1. GaSnBi in R3m: r²SCAN+rVV10 magnetic moment per atom 0.00 μB per atom
2. B4AsP3 in Pmn21: DFT-HSE06 magnetic moment per atom 0.00 μB per atom
3. AcZnAsO in R3̄m, #166: DFT-HSE06 magnetic moment per atom 0.00 μB per atom
4. TeS2O8 in C2: r²SCAN+rVV10 magnetic moment per atom 0.00 μB per atom
5. Fe₂CoAl in Immm, #71: DFT-r2SCAN magnetic moment per atom 1.61 μB per atom
6. Pb₄MgSeS₄ in P3m1, #156: r²SCAN+rVV10 magnetic moment per atom 0.00 μB per atom
7. CuSiB₆ in Cmce, #64: DFT-HSE06 magnetic moment per atom 0.00 μB per atom
8. RhSbSe in Pmn2₁, #31: DFT-r2SCAN magnetic moment per atom 0.00 μB per atom
9. Cs₂LiVO₄ in I4̄, #82: DFT-r2SCAN magnetic moment per atom 0.00 μB per atom
10. Hf₅AlSi₂ in I4/mcm, #140: DFT-r2SCAN magnetic moment per atom 0.00 μB per atom
11. Tl2PtAs4Se8 in P-1: r²SCAN+rVV10 magnetic moment per atom 0.00 μB per atom
12. Gd3ScO6 in P21/c: DFT-r2SCAN (remark: the magnetic order is undecided) magnetic moment per atom 0.70 μB per atom
13. TiZnGe in Cmcm, #63: DFT-r2SCAN (remark: the magnetic order is undecided) magnetic moment per atom 0.10 μB per atom
14. Li₂BeSiO₄ in P2₁/c, #14: DFT-r2SCAN magnetic moment per atom 0.00 μB per atom
15. SrLaTa₂O₃N₃ in Pmc2₁, #26: DFT-HSE06 magnetic moment per atom 0.00 μB per atom
16. pyrite-type SiN₂: DFT-r2SCAN magnetic moment per atom 0.00 μB per atom
17. Be₃AlPSe₃ in Pmc2₁, #26: DFT-HSE06 magnetic moment per atom 0.00 μB per atom
18. K₈Hf₄(O₂)F₂₂ in P1̄, #2: r²SCAN+rVV10 magnetic moment per atom 0.00 μB per atom
19. CoRhSe₃ in R3̄, #148: r²SCAN+rVV10 magnetic moment per atom 0.00 μB per atom
20. BaSrFeWO6 in C2: r²SCAN+U magnetic moment per atom 0.00 μB per atom
21. Ta₈WOsSb₂ in P4mm, #99: r²SCAN+rVV10 magnetic moment per atom 0.00 μB per atom
22. Rh₂WO₆ in P4₂/mnm, #136: r²SCAN+U magnetic moment per atom 0.00 μB per atom
23. ordered PdSb₀.₂₅As₀.₇₅ in P6̄m2, #187: DFT-PBEsol magnetic moment per atom 0.00 μB per atom
24. Cs₃TlSb₂ in C2/m, #12: DFT-r2SCAN magnetic moment per atom 0.00 μB per atom
25. K₄Pd₂PoSe₂S in Cm, #8: vdW-DF-cx magnetic moment per atom 0.00 μB per atom
26. ordered K₁.₅Na₁.₅Bi in P4/nmm, #129: r²SCAN+rVV10 magnetic moment per atom 0.00 μB per atom
27. ThHfO₄ in P2₁/c, #14: DFT-HSE06 magnetic moment per atom 0.00 μB per atom
28. Rb4NbInP4 in I222: DFT-r2SCAN magnetic moment per atom 0.00 μB per atom
29. DyFe₂B₆ in Immm, #71: DFT-r2SCAN (remark: 4f moments left out) magnetic moment per atom 0.00 μB per atom
30. Ba₂Ni₃N₂ in Cmce, #64: DFT-r2SCAN (remark: the magnetic order is undecided) magnetic moment per atom 0.17 μB per atom
31. Li₂Al₄Te₇ in C2, #5: DFT-r2SCAN magnetic moment per atom 0.00 μB per atom
32. Tb₁₁CdAuGe₈Si₃O₄₂ in P3̄m1, #164: DFT-r2SCAN (remark: 4f moments left out) magnetic moment per atom 0.00 μB per atom